Pb6S2SeTe3 (Pmmm) was studied in DFT-PBEsol, where its ΔH_f equals -0.39 eV per atom.
Within DFT-PBEsol, Tm2PdPtP2 (P-4m2) is found to have a magnetization M of 0.56 Bohr magnetons per atom.
WMoSSe3 (P21/m, No. 11) was studied in PET-OMAD-S+D3(BJ) (machine-learned potential), where its V/N equals 18.2 Å³/atom.
InAs7O12 (P1, No. 1) was studied in PBEsol+D3, where its calculated band-gap energy equals 2.14 eV.
NiLi2Mn2O6 (R3, No. 146) was studied in PBEsol+DMFT, where its largest persistent d-electron local moment in the paramagnet equals 2.947 μB and its highest instantaneous on-site magnetic moment of the d electrons equals 3.126 μB.
Within r2SCAN+D3(BJ), ZrTi2S3Se3 (Cm) (on the lattice of Hf2ZrS3Se3) is found to have a calculated band-gap energy of 0.43 eV.
Within CAM-B3LYP, KRbMnF5 (Pmmm, No. 47) is found to have a calculated band-gap energy of 6.48 eV.
Within HSE06+D3(BJ), AsS (Cmc21, No. 36) (remark: doubtful: it includes the strain energy of another functional's geometry) is found to have a ΔE relative to C2/c of 286.1 meV/atom.
PbZn4Te5 (R-3m) (at 4 GPa) was studied in DFT-PBEsol, where its V/N equals 23.1 Å³/atom.
InGa3PSb3 (Amm2, No. 38) ((100) biaxial strain, ε = -3%) was studied in PBE0, where its onset energy of strong light absorption (abs. coeff. 10/μm) equals 2.631 eV, its R at 589 nm equals 32.93 %, its index of refraction at 589 nm equals 3.686, its index of refraction at 193 nm equals 1.692 and its imaginary part of the refractive index at 193 nm equals 2.985.
Within PET-OMat-S (machine-learned potential), Sr2CaIrS6 (P21/c) is found to have an incompressibility of 50 GPa.
SrCuCrS3 (Cmcm) (spins 120° spiral) was studied in PBEsol+U, where its magnetization M equals 0.00 Bohr magnetons per atom.
Sn4Si2TeSe (P-6m2, No. 187) was studied in DFT-HSE06, where its ΔH_f equals 0.10 eV per atom.
Within DFT-r2SCAN, Sc7BiO4Te8 (I4mm, No. 107) is found to have a D(E) averaged from about 0.4 eV below to about 0.4 eV above E_F of 0.170 states/eV per atom.
CoPtPd2 (I-4m2, No. 119) was studied in MACE-MPA-0 (machine-learned potential), where its elastic stiffness constant C44 equals 101.2 GPa, its Hill-averaged Poisson ratio equals 0.334, its polycrystalline longitudinal sound velocity equals 4.611 km s⁻¹, its v_t (polycrystal) equals 2.302 km s⁻¹ and its Debye temperature derived from elastic moduli equals 314.9 K.
Within DFT (LDA), Mn2B (I4/mcm, No. 140) ((001) biaxial strain, ε = +3%) is found to have a D(E) averaged from about 0.2 eV below to about 0.2 eV above E_F of 0.790 states/eV per atom.
Within HSE12, ScCuZnAl (F-43m) is found to have a calculated band-gap energy of 0.00 eV.
BaLaP2O8 (P-3m1) was studied in MACE-MPA-0 (machine-learned potential) (remark: without LO-TO splitting), where its highest-frequency Γ mode without LO–TO splitting equals 935 cm⁻¹.
Within DFT-HSE06, Au4In (Imma) (on the lattice of Pt4In) (remark: doubtful) is found to have a D(E) averaged from about 0.2 eV below to about 0.2 eV above E_F of 0.260 states/eV per atom.
Within WC, ScH3 (R-3c, No. 167) (at 10 GPa) is found to have a D(E) averaged from about 0.2 eV below to about 0.2 eV above E_F of 0.111 states/eV per atom.
Hf2Co3Fe (R-3m, No. 166) was studied in SevenNet-l3i5 (machine-learned potential), where its VRH shear modulus G equals 49.86 GPa, its Young's modulus (Voigt–Reuss–Hill average) equals 136.6 GPa, its elastic stiffness constant C11 equals 237.2 GPa, its elastic stiffness constant C12 equals 132.9 GPa, its elastic stiffness constant C13 equals 135.1 GPa and its elastic stiffness constant C33 equals 308.4 GPa.
Within optB88-vdW, SrNi2Ga2 (I4/mmm, No. 139) is found to have a D(E) averaged from about 0.2 eV below to about 0.2 eV above E_F of 0.706 states/eV per atom.
HgZnO2 (R-3m) (-2.4% biaxial strain in the (10-10) plane, other dimensions held) was studied in optB88-vdW (remark: doubtful), where its hole effective mass (harmonic mean over directions) equals 1.212 mₑ.
Within DFT-PBEsol, CaCu2O2 (I41/amd, No. 141) is found to have a V/N of 12.9 Å³/atom.